DFT results

When PtCl2(CO)2 + SiH2I2 → PtClI(CO)2 + SiH2ClI (gas-phase ligand exchange) is calculated with CCSD(T)//ωB97X-D3(BJ) (remark: not checked against measurements), the heat of reaction ΔH at 298 K is -54.4 kJ mol⁻¹.
We ran CCSD(T)//PBE0-D3(BJ) on the gas-phase reaction MoO2I2 + NH3 → MoO2I(NH2) + HI (remark: not checked against measurements) and found that its heat of reaction at 298 K (ΔH, negative if exothermic) is 50.2 kJ mol⁻¹.
When the gas-phase reaction AlBr3 + H2S → AlBr2(SH) + HBr is calculated with CCSD(T)//PBE0-D3(BJ) (remark: not checked against measurements), the heat of reaction at 298 K (ΔH, negative if exothermic) is 40.9 kJ mol⁻¹.
We ran r2SCAN-D4//PBE0-D3(BJ) on the gas-phase reaction Bi(NiPr2)3 → Bi(NHiPr)(NiPr2)2 + propene (remark: not checked against measurements) and found that its heat of reaction at 298 K (ΔH, negative if exothermic) is 38.8 kJ mol⁻¹.
When the gas-phase reaction HfCp(OtBu)3 → HfCp(OH)(OtBu)2 + Me2C=CH2 is calculated with ωB97M-V//PBE0-D3(BJ) (remark: not checked against measurements), the heat of reaction at 298 K (ΔH, negative if exothermic) is 74.4 kJ mol⁻¹, the ΔrG (298 K, 1 bar) is 19 kJ mol⁻¹, the ΔrG (500 K, 1 bar) is -22 kJ mol⁻¹ and the ΔrG (700 K, 1 bar) is -63 kJ mol⁻¹.
We ran PBE0-D3(BJ) on the gas-phase reaction Mo(OEt)6 + NH3 → Mo(NH2)(OEt)5 + EtOH (remark: not checked against measurements) and found that its heat of reaction at 298 K (ΔH, negative if exothermic) is 44.7 kJ mol⁻¹ and its ΔS_rxn at 298 K and 1 bar is 38 J/(mol K).
When the vapor-phase conversion of MoO2F2 and CO to MoOF2 and CO2 via oxygen transfer is calculated with PBE0-D3(BJ)//ωB97X-D3(BJ) (remark: the same calculation in ωB97M-V missed its lab check on transition metals' reaction enthalpies), the heat of reaction ΔH at 298 K is 42.2 kJ mol⁻¹.
We ran ωB97M-V//ωB97X-D3(BJ) on the gas-phase protolysis TaF5 + HCOOH → Ta(HCOO)F4 + HF (remark: this method missed its lab check on transition metals' reaction enthalpies) and found that its heat of reaction ΔH at 298 K is -2.6 kJ mol⁻¹, its reaction Gibbs energy ΔrG at 100 °C and 1 bar is 8.3 kJ mol⁻¹, its reaction Gibbs energy ΔrG at 200 °C and 1 bar is 11.1 kJ mol⁻¹, its reaction Gibbs energy ΔrG at 300 °C and 1 bar is 13.6 kJ mol⁻¹ and its reaction Gibbs energy ΔrG at 400 °C and 1 bar is 15.9 kJ mol⁻¹.
When the gas-phase reaction cyclo[C(O)CH2CHCHCHCHCHCH] → cyclo[C(O)CHCHCHCHCHCHCH] + H is calculated with rev-vdW-DF2//PBE0-D3(BJ) (remark: a species has a lower, rearranged form), the ΔH_rxn at 298 K is 350.2 kJ mol⁻¹.
When the gas-phase reaction AlH(CH3)Cl → Al(CH2)Cl + H2 is calculated with PBE0-D3(BJ) (remark: not checked against measurements), the ΔH_rxn at 298 K is 305.2 kJ mol⁻¹ and the ΔS_rxn (298 K, 1 bar) is 107 J/(mol K).
When the gas-phase reaction PH2(OMe) → PH + MeOH is calculated with ωB97M(2)//PBE0-D3(BJ) (remark: not checked against measurements), the heat of reaction at 298 K (ΔH, negative if exothermic) is 223.2 kJ mol⁻¹.
When the gas-phase reaction Ti(C5Me5)(OMe)3 → Ti(C5Me5)H(OMe)2 + HCHO is calculated with r2SCAN-D4//PBE0-D3(BJ) (remark: not checked against measurements), the heat of reaction at 298 K (ΔH, negative if exothermic) is 230.3 kJ mol⁻¹.